When CoRu$_{2}$Si$_{6}$ (cobalt ruthenium silicide) in Immm, no. 71 is calculated with PET-OMat-S (machine-learned potential), the K$_{0}$ is 167 GPa.
When ZnCd7S4Se3Te in Pm is calculated with PET-OMAD-S (machine-learned potential), the G$_{H}$ is 16.43 GPa, the isotropic Young's modulus in the Voigt–Reuss–Hill (VRH) scheme is 44.82 GPa, the highest Gamma-point phonon wavenumber of the calculated cell is 297.4 1/cm and the mixing enthalpy with respect to Pm Cd$_{8}$S$_{4}$Se$_{3}$Te and Pm Zn$_{8}$S$_{4}$Se$_{3}$Te is -3.027 meV per atom.
We ran optB86b-vdW on Mo2WC3 in R32 and found that its density of states within about 0.4 eV of the Fermi energy is 0.202 states/eV per atom and its mixing enthalpy with respect to P$\bar{6}$m2 WC and P$\bar{6}$m2 MoC is -0.372 meV per atom.
We ran DFT-r2SCAN on the (101) Hf$_{2}$N$_{2}$O surface in I4/mmm, no. 139 (thickness t = 7.4 Å) and found that its surface formation energy is 1.19 J/m2.
We ran DFT-PBE on a neutral niobium-site vacancy (site 2 of 3) in TaNb$_{6}$P$_{7}$ (tantalum niobium phosphide) in P$\bar{6}$m2, no. 187 (42-atom cell, μ$_{i}$ = μ$_{i}$(pure element)) (remark: doubtful) and found that its ΔE$_{f}$ is 4.55 eV.
We ran optB88-vdW on the W-Mo compound WMo$_{2}$ in I4/mmm, no. 139 and found that its density of states within about 0.2 eV of the Fermi energy is 0.572 states/eV per atom and its mean Fermi velocity ⟨v$_{F}$⟩ is 7.084 10⁵ m/s.
We ran DFT-PBEsol on the (10$\bar{1}$0) face of Nb$_{2}$N$_{3}$ (niobium nitride) in P$\bar{3}$m1, no. 164 (thickness t = 7.8 Å) and found that its vacuum work function is 3.71 eV.
We ran SevenNet-0+D3(BJ) (machine-learned potential) on a neutral aluminum-site vacancy in ZnAl$_{2}$S$_{4}$ (zinc aluminum sulfide) in Fd$\bar{3}$m, no. 227 (28-atom cell, μ$_{i}$ = μ$_{i}$(pure element)) and found that its ΔE$_{f}$ is 5.60 eV.
When the (110) surface of chalcopyrite AgGaS2 in I-42d (10.0 Å film) is calculated with PBE+D3(BJ) (remark: doubtful: it includes the strain energy of another functional's geometry), the surface formation energy is 0.63 J/m2.
When ZrTiSi$_{2}$ (zirconium titanium silicide) in Pmc2$_{1}$, no. 26 is calculated with DFT-r2SCAN, the density of states within about 0.4 eV of the Fermi energy is 0.348 states/eV per atom.
We ran DFT (LDA) on the (100) Zn$_{5}$Se$_{4}$Te surface in I$\bar{4}$m2, no. 119 (thickness t = 4.1 Å) and found that its ionization potential (IP) is 5.58 eV.
We ran DFT-PBE on a neutral cobalt-on-iron antisite defect in Fe-Co-Ni compound FeCoNi in P3m1, no. 156 (27-atom supercell) and found that its density of states within about 0.4 eV of the Fermi energy is 1.191 states/eV per atom, its spin polarization near E$_{F}$ is -60.36 %, its cell spin magnetic moment is 42.65 Bohr magnetons and its maximum spin magnetic moment on a single atom is 2.555 Bohr magnetons.
When the (11-20) surface of InVC2 in R3m (8.5 Å film) is calculated with HSEsol, the theoretical band-gap energy is 0.83 eV.
We ran DFT-PBEsol on the (10$\bar{1}$0) Ba$_{3}$Al$_{3}$SiGe$_{2}$ surface in R32, no. 155 (thickness t = 4.4 Å) (remark: doubtful) and found that its vacuum work function is 2.16 eV.
We ran MACE-MPA-0 (machine-learned potential) on the (100) face of Co-Pd compound Co$_{3}$Pd in Imm2, no. 44 (thickness t = 5.1 Å) and found that its surface formation energy is 2.01 J/m2.
When InSbSTe2 in R3m is calculated with PET-OMat-S+D3(BJ) (machine-learned potential), the elastic stiffness constant C$_{44}$ is 6.97 GPa.
We ran revPBE+D3(BJ) on AgCuAl in P3m1 and found that its density of states within about 0.2 eV of the Fermi energy is 0.296 states/eV per atom and its mean Fermi velocity ⟨v$_{F}$⟩ is 9.369 10⁵ m/s.
We ran DFT-PBEsol on a slab cut parallel to the (110) plane of Fe-Pt compound FePt (approx. thickness 8 Å, Co instead of the outermost Fe) and found that its magnetization M is 1.42 μB per atom.
We ran HSE06@PBE on the (010) surface of Ge2SiN4 in P21/m (7.6 Å film) and found that its theoretical band-gap energy is 2.11 eV.
When AlTaO$_{4}$ (aluminum tantalum oxide) in C2/m, no. 12 is calculated with DFT-PBE, the enthalpy of formation is -2.99 eV/atom.
We ran PBE+D3 on a neutral silicon-on-carbon antisite defect (site 1 of 2) in SiC in P6$_{3}$mc, no. 186 (+3.6% biaxial strain in the (0001) plane, 32-atom supercell) and found that its theoretical widest band gap in the vicinity of the Fermi level is 0.862 eV and its theoretical energy of the lowest unoccupied state relative to the highest occupied state is 0.862 eV. Experimentally, undoped SiC (4H, P63mc) has a band gap of 3.26 eV (300 K).
When a neutral O interstitial in GeSi4 in C2 (30-atom cell, Ge-rich) is calculated with DFT-PBE (remark: doubtful: it includes the strain energy of another functional's geometry), the ΔE$_{f}$ is -2.24 eV.
When the (11$\bar{2}$0) face of Au-Ag compound AuAg$_{3}$ in R$\bar{3}$m, no. 166 (thickness t = 4.4 Å) is calculated with PET-OMat-S (machine-learned potential), the surface formation energy is 0.88 J/m2.
We ran DFT (LDA) on In2GaBAlSb5 in C2 (remark: doubtful: it includes the strain energy of another functional's geometry) and found that its mixing enthalpy with respect to C2221 In$_{2}$Ga$_{2}$AlSb$_{5}$ and C2221 In$_{2}$B$_{2}$AlSb$_{5}$ is -9.365 meV per atom.
We ran DFT (LDA) on a sheet of BiTeCl in P63mc (1 layer) (remark: doubtful: it includes the strain energy of another functional's geometry) and found that its enthalpy of formation is -0.61 eV/atom.
We ran DFT (LDA) on the (110) surface of CdO in F-43m (3.5 Å film) and found that its surface formation energy is 0.88 J/m2. Experiment gives CdO (Fm-3m) a mean surface energy of 0.5 J/m² (rough surface enthalpy from heat of dissolution of powder, heat of solution calorimetry).
We ran RPBE on the (110) B2 ScAl surface (thickness t = 16.6 Å) (remark: doubtful: it includes the strain energy of another functional's geometry) and found that its surface formation energy is 1.14 J/m2.
When In$_{2}$SeS in C2/m, no. 12 is calculated with MACE-MPA-0 (machine-learned potential) (remark: doubtful: it includes the strain energy of another functional's geometry), the enthalpy of formation is -0.46 eV/atom.
When a (001) film of TaSi2 (about 8 Å thick, with Ge for the outermost Si) is calculated with PBE+SOC, the density of states within about 0.2 eV of the Fermi energy is 0.542 states/eV per atom.
We ran DFT (LDA) on a neutral tellurium-site vacancy (next to 3 Al) in a sheet of InGa$_{2}$Al$_{3}$Te$_{6}$ (indium gallium aluminum telluride) (36-atom supercell) (remark: doubtful) and found that its CBM depth below vacuum is 4.63 eV.
We ran DFT (LDA) on a neutral Sn-on-In antisite in Ag5InSnSb in Pmm2 (32-atom cell) and found that its density of states within about 0.4 eV of the Fermi energy is 0.314 states/eV per atom.
When a slab cut parallel to the (100) plane of Cu$_{2}$Sb (copper antimonide) (thickness t ≈ 8 Å) is calculated with DFT (LDA), the density of states within about 0.2 eV of the Fermi energy is 0.389 states/eV per atom.